## monoclinic Y₂O₃ in C2/m, for T = 600 K
r2SCAN results
median free path (heat carriers): 11 nm
median speed (heat carriers): 3.5 km/s
median lifetime (heat carriers): 2.9 ps

## Fe₂Zn in P3̄m1
PBEsol results
electron phonon coupling lambda (carriers by spin, minority): 0.15
transport electron phonon coupling (carriers by spin, minority): 0.14

## MgHgO2 in R-3m, electrons
HSE06 + spin-orbit coupling results
Seebeck coefficient at 600 K (doping 1e+18 per cm³): -647 μV/K
Seebeck coefficient at 600 K (doping 1e+19 per cm³): -449 μV/K
Seebeck coefficient at 600 K (doping 1e+20 per cm³): -254 μV/K
Seebeck coefficient at 600 K (doping 1e+21 per cm³): -85 μV/K

## CaZn₂WN₄ in Pmn2₁
r2SCAN results
formation energy: -0.7 eV per atom

## NdB₃O₆ in C2/c
r2SCAN results
hole Frohlich coupling: 4.73
hole polaron binding: 366 meV
mean longitudinal polar phonon: 73 meV

## CoGa₂Se₄ in I4̄, for T = 300 K
r2SCAN results
lattice thermal conductivity: 9.7 W/(m K)
isotopically pure lattice thermal conductivity: 10 W/(m K)
lattice thermal conductivity in 100 nm grains: 4.7 W/(m K)
lattice thermal diffusivity: 6.0 mm²/s
isochoric heat capacity: 1.63 MJ/(m³ K)
heat capacity weighted anharmonic linewidth percent of frequency: 0.60

## La₂Ni₅C₃ in P4/mbm, hole transport
r2SCAN + spin-orbit coupling results
remark: The undoped crystal's own electrons and holes change the coefficient by 10 μV/K or more up to 10²¹ per cm³ at 300 K, up to 10²¹ at 600 K and up to 10²¹ at 900 K, and the second set's often at heavier doping and lower temperature too. Those values hang on the overlap, and on giving electrons and holes the same relaxation time. r2SCAN can close a real gap
Seebeck coefficient at 900 K (doping 1e+18 per cm³): 21 μV/K
Seebeck coefficient at 900 K (doping 1e+19 per cm³): 21 μV/K
Seebeck coefficient at 900 K (doping 1e+20 per cm³): 26 μV/K
Seebeck coefficient at 900 K (doping 1e+21 per cm³): 57 μV/K

## 2H-MoSe2 in P63/mmc, at 300 K
r2SCAN+rVV10 results
median speed (heat carriers along the worst direction): 1.1 km/s
median lifetime (heat carriers along the worst direction): 56 ps

## ThFeAsN in P4/nmm, for T = 600 K
r2SCAN results
frequency below which heat is carried in 100 nm grains (50%): 80 cm-1
frequency below which heat is carried in 100 nm grains (90%): 445 cm-1

## CsCoF₃ in C2/m, for T = 300 K
r2SCAN+U results
median free path (heat carriers): 21 nm
median speed (heat carriers): 2.0 km/s
median lifetime (heat carriers): 8.3 ps

## chalcopyrite CuBSe₂, B 1s XPS peak
HSE06 results
binding energy from the valence band top: 189.59 eV

## BaNiF4 in Cmc21
r2SCAN+U results
highest mode slope: 12.3 cm-1/GPa
highest mode Gruneisen parameter: 1.43
least Gruneisen parameter of modes from 50 cm-1: 0.11
bulk modulus: 59 GPa